{"formula": "bare (0001) face of ruthenium", "case": "(cyclopentadienyl)tris(dimethylamido)hafnium adsorbed on a full inhibitor layer of benzenethiol (bound by PhSH → C6H5* + S* + ½ H2; 1.9 per nm²), less one molecule per cell,, surface cell area 1.57 nm², p = 10 Pa", "xc": "transition-state theory on optB88-vdW//r2SCAN+rVV10", "remark": "not checked against measurements; with estimated vibrations", "log10 of the equilibrium fractional coverage by the intact molecule, ignoring reactions (250 °C)": -1.3}
{"formula": "amorphous Si3N4 with 4.3 NH2 and 4.3 NH per nm²", "case": "(ethylcyclopentadienyl)(pyrrolyl)ruthenium adsorbed on a full inhibitor layer of acetylacetone (enol) (bound by Hacac + NH2* → C5H7O2* + NH3; 3.4 per nm²), 1.16 nm² cell, gas at 10 Pa", "xc": "transition-state theory on r2SCAN+rVV10", "remark": "not checked against measurements; one patch of a glass that a learned potential made; the slab has a lower form; with estimated vibrations", "log10 of the equilibrium fractional coverage by the intact molecule, ignoring reactions (250 °C)": -7.8}
{"formula": "dried amorphous SiO2, with strained, exposed Si and 1.4 free OH per nm²", "case": "GeCl4 adsorbed, 1.45 nm² cell, gas at 10 Pa", "xc": "transition-state theory on HSE06-D3(BJ)//r2SCAN+rVV10", "remark": "not checked against measurements; one patch of a glass that a learned potential made; the slab has a lower form", "log10 of the equilibrium fractional coverage by the intact molecule, ignoring reactions (250 °C)": -6.0}
{"formula": "OH-terminated a-WO3 (4.1 OH/nm²) as a model for tungsten native oxide", "case": "acetic acid adsorbed, surface cell area 1.46 nm², p = 10 Pa", "xc": "transition-state theory on r2SCAN+rVV10", "remark": "not checked against measurements; one patch of a glass that a learned potential made", "log10 of the equilibrium fractional coverage by the intact molecule, ignoring reactions (250 °C)": -3.2}
{"formula": "a-Ta2O5 (4.7 OH/nm²)", "case": "MoO2Cl2 adsorbed on a full inhibitor layer of (dimethylamino)trimethylsilane (bound by SiMe3(NMe2) + H* → SiC3H9* + C2H7N; 3.9 per nm²), less one molecule per cell,, surface cell area 1.27 nm², p = 10 Pa", "xc": "transition-state theory on optB88-vdW//r2SCAN+rVV10", "remark": "not checked against measurements; one patch of a glass that a learned potential made; the slab has a lower form; with estimated vibrations", "log10 of the equilibrium fractional coverage by the intact molecule, ignoring reactions (400 °C)": -7.3}
{"formula": "a-Al2O3 (7.2 OH/nm²)", "case": "tetrakis(dimethylamido)molybdenum adsorbed on a full inhibitor layer of bis(dimethylamino)dimethylsilane (bound by SiMe2(NMe2)2 + H* → SiC4H12N* + C2H7N; 1.8 per nm²), surface cell area 1.11 nm², p = 10 Pa", "xc": "transition-state theory on optB88-vdW//r2SCAN+rVV10", "remark": "not checked against measurements; one patch of a glass that a learned potential made; the slab has a lower form; with estimated vibrations", "log10 of the equilibrium fractional coverage by the intact molecule, ignoring reactions (250 °C)": -7.5}
{"formula": "a-HfO2 (6.7 OH/nm²)", "case": "1,3-dimethylimidazol-2-ylidene adsorbed, surface cell area 1.19 nm², p = 10 Pa", "xc": "transition-state theory on optB88-vdW//r2SCAN+rVV10", "remark": "not checked against measurements; one patch of a glass that a learned potential made", "log10 of the equilibrium fractional coverage by the intact molecule, ignoring reactions (250 °C)": 0.0}
{"formula": "clean TiN (100) facet", "case": "(benzene)(1,3-cyclohexadiene)ruthenium adsorbed on a full inhibitor layer of aniline (bound by aniline → C6H6N* + ½ H2; 4.5 per nm²), less one molecule per cell,, surface cell area 1.78 nm², p = 10 Pa", "xc": "transition-state theory on optB88-vdW//r2SCAN+rVV10", "remark": "not checked against measurements; its electronic state is in doubt; with estimated vibrations", "log10 of the equilibrium fractional coverage by the intact molecule, ignoring reactions (250 °C)": -6.6}
{"formula": "native oxide of Co metal (wurtzite CoO(0001) model, 5.7 bridging OH groups per nm²)", "case": "MoCl5 adsorbed on a full inhibitor layer of butanethiol (bound by BuSH + OH* → C4H9S* + H2O; 5.7 per nm²), surface cell area 1.40 nm², p = 10 Pa", "xc": "transition-state theory on HSE06-D3(BJ)//r2SCAN+rVV10", "remark": "not checked against measurements; its electronic state is in doubt; with estimated vibrations", "log10 of the equilibrium fractional coverage by the intact molecule, ignoring reactions (400 °C)": -11.2}
{"formula": "bare (100)-oriented Si0.5Ge0.5 surface reconstructed into a p(2×2) pattern of tilted dimers", "case": "GeCl4 adsorbed, surface cell area 1.22 nm², p = 10 Pa", "xc": "transition-state theory on optB88-vdW//r2SCAN+rVV10", "remark": "not checked against measurements; one random arrangement of the alloy", "log10 of the equilibrium fractional coverage by the intact molecule, ignoring reactions (250 °C)": -6.9}
{"formula": "bare (110) face of tungsten", "case": "tetrakis(ethylmethylamido)hafnium adsorbed on a full inhibitor layer of acetic acid (bound by AcOH → C2H3O2* + ½ H2; 7.4 per nm²), surface cell area 1.48 nm², p = 10 Pa", "xc": "transition-state theory on rev-vdW-DF2//r2SCAN+rVV10", "remark": "not checked against measurements; with estimated vibrations", "log10 of the equilibrium fractional coverage by the intact molecule, ignoring reactions (250 °C)": -12.0}
{"formula": "Si(100)-(2×1), with one H on each dimer atom", "case": "SiH3Cl adsorbed, 1.18 nm² cell, gas at 10 Pa", "xc": "transition-state theory on rev-vdW-DF2//r2SCAN+rVV10", "remark": "not checked against measurements", "log10 of the equilibrium fractional coverage by the intact molecule, ignoring reactions (250 °C)": -9.4}
{"formula": "bare (111) face of copper", "case": "tetrakis(dimethylamido)hafnium adsorbed on a full inhibitor layer of 1-octanethiol (bound by OctSH → C8H17S* + ½ H2; 6.1 per nm²), surface cell area 1.48 nm², p = 10 Pa", "xc": "transition-state theory on rev-vdW-DF2//r2SCAN+rVV10", "remark": "not checked against measurements; with estimated vibrations", "log10 of the equilibrium fractional coverage by the intact molecule, ignoring reactions (250 °C)": -11.7}
{"formula": "bare (110) face of molybdenum", "case": "MoO2Br2 adsorbed on a full inhibitor layer of aniline (bound by aniline → C6H6N* + ½ H2; 2.6 per nm²), less one molecule per cell,, surface cell area 1.54 nm², p = 10 Pa", "xc": "transition-state theory on optB88-vdW//r2SCAN+rVV10", "remark": "not checked against measurements; its electronic state is in doubt; with estimated vibrations", "log10 of the equilibrium fractional coverage by the intact molecule, ignoring reactions (400 °C)": 0.0}
{"formula": "Cu2O(100) with 5.6 bridging OH per nm² (a model of copper's native oxide)", "case": "H2O adsorbed on a full inhibitor layer of acetylacetone (enol) (bound by Hacac + OH* → C5H7O2* + H2O; 2.8 per nm²), 1.43 nm² cell, gas at 10 Pa", "xc": "transition-state theory on HSE06-D3(BJ)//r2SCAN+rVV10", "remark": "r2SCAN+rVV10 missed its lab check on layers' densities and losses", "log10 of the equilibrium fractional coverage by the intact molecule, ignoring reactions (250 °C)": -8.1}
{"formula": "OH-terminated a-MoO3 (4.1 OH/nm²) as a model for molybdenum native oxide", "case": "MoO2Cl2 adsorbed on a full inhibitor layer of (dimethylamino)trimethylsilane (bound by SiMe3(NMe2) + H* → SiC3H9* + C2H7N; 2.7 per nm²), less one molecule per cell,, surface cell area 1.46 nm², p = 10 Pa", "xc": "transition-state theory on optB88-vdW//r2SCAN+rVV10", "remark": "not checked against measurements; one patch of a glass that a learned potential made; with estimated vibrations", "log10 of the equilibrium fractional coverage by the intact molecule, ignoring reactions (400 °C)": -6.4}